DFT results

Zr₂Ni₂As₃ [No. 12]
functional: r2SCAN
lightness in the CIE L*a*b* color space: 74
color coordinate a*: 0.00
CIE 1976 b* coordinate: 2
chroma C*: 2

Li₂ZnMnCl₆ [No. 146]
functional: r2SCAN+U shifted to the HSE06 gap
photon energy hν at the 1 per micron onset of direct absorption: 5.20 eV
computed optical absorption onset relative to E_g: 0.25 eV
photon energy hν at the 10 per micron onset of direct absorption: 5.87 eV
direct-transition absorption coefficient α(589 nm): 0.00 per μm
ideal solar cell efficiency η (thickness L = 0.5 μm, direct absorption): 0.0 %

LaIrCuGa₅ [No. 44]
functional: r2SCAN
electron occupation of the 5d subshell per lanthanum atom: 2.1
centroid of the occupied La 5d PDOS (E_F = 0): -2.70 eV
electron occupation of the 4f subshell per lanthanum atom: 0.2
centroid of the occupied La 4f PDOS (E_F = 0): -1.54 eV
electron occupation of the 5d subshell per iridium atom: 8.1
centroid of the occupied Ir 5d PDOS (E_F = 0): -3.16 eV

NaMgH3 [Pnma]
functional: r2SCAN
band gap pressure coefficient: 117 meV/GPa
computed dE_g/d ln V: -4.75 eV
computed volume deformation potential of the minimum direct band gap: -4.75 eV
bulk modulus: 40.6 GPa

PdSn [Pnma]
functional: r2SCAN
density of states at the Fermi level: 0.25 per eV per atom

Zr₄ZnGa [No. 97]
functional: r2SCAN
C11: 187 GPa
C12: 62.8 GPa
C13: 85.6 GPa
C33: 131 GPa
C44: 52.3 GPa
C66: 67.9 GPa

HfZr₃Se₈ [No. 166]
functional: r2SCAN+rVV10
hafnium electric field gradient (V_zz): -5.34 ×10²¹ V/m²
hafnium electric field gradient (EFG) asymmetry parameter: 0.00
modulus of the hafnium nuclear quadrupole coupling e²Qq/h: 435 MHz
highest NQR transition frequency for Hf: 93.2 MHz
zirconium electric field gradient (V_zz): -2.03 ×10²¹ V/m²
zirconium electric field gradient (EFG) asymmetry parameter: 0.09

Fe2NiPt3 [Cmmm]
functional: r2SCAN
electron occupation of the 3d subshell per iron atom: 6.4
centroid of the occupied Fe 3d PDOS (E_F = 0): -3.83 eV
electron occupation of the 3d subshell per nickel atom: 8.8
centroid of the occupied Ni 3d PDOS (E_F = 0): -2.09 eV
electron occupation of the 5d subshell per platinum atom: 9.0
centroid of the occupied Pt 5d PDOS (E_F = 0): -3.91 eV

LaTa₂O₅N [No. 4]
functional: HSE06
computed smallest direct band-gap energy E_g,dir: 3.78 eV
computed SOC-corrected band gap: 3.63 eV
computed minimum vertical band gap in the presence of SOC: 3.76 eV

Sc₅NiPt₄ [No. 123]
functional: r2SCAN
mean atomic volume: 17.3 Å³ per atom

Fe₂Co₃Al [No. 65]
functional: r2SCAN
lightness in the CIE L*a*b* color space: 79
color coordinate a*: -2
CIE 1976 b* coordinate: 1
chroma C*: 2

Sc3Cu2Zn9 [Immm]
functional: r2SCAN
formation energy: -0.30 eV atom⁻¹

LaCoRhGa₂ [No. 11]
functional: r2SCAN
modulus of rigidity: 40.1 GPa
Young's modulus (Y): 106 GPa
Poisson's coefficient ν: 0.32
mass density: 8.11 g/cc
bulk modulus: 95.2 GPa
universal elastic anisotropy index: 0.29

ZnNiCr4O8 [Cm]
functional: r2SCAN+U
K/μ: 3.50
longitudinal sound velocity v_L: 7.19 km s⁻¹
S-wave velocity V_S: 3.27 km s⁻¹
average acoustic velocity: 3.68 km s⁻¹
Debye temperature T_D: 504 K
minimal lattice thermal conductivity (k_min): 1.6 W/mK

LaIrB [No. 64]
functional: r2SCAN
optical absorption per unit volume of a small spherical particle in water between 400 and 700 nm: 13 μm²/μm³
optical absorption per unit volume of a small spherical particle in water between 700 and 1350 nm: 7.3 μm²/μm³

ScRuGe [No. 189]
functional: r2SCAN
modulus of the ruthenium nuclear quadrupole coupling e²Qq/h: 89.5 MHz
highest NQR transition frequency for Ru: 26.3 MHz